## La2HfSeS4 (Pmc21, no. 26)
r2SCAN+rVV10 results
net magnetic moment μ: 0.00 μB/atom

## ScPt2Be (P4/mmm, no. 123)
r2SCAN meta-GGA results
average volume per atom: 14.2 A^3/atom

## Ac5SbSe4 (R-3m, no. 166)
r2SCAN+rVV10 results
average volume per atom: 32.6 A^3/atom

## CsAcMgTe3 (Cmcm, no. 63)
r2SCAN meta-GGA results
mass per unit volume: 4.90 g/cm3
energy relative to the most stable decomposition products: 7 meV per atom
atomisation energy per atom: 3.67 eV per atom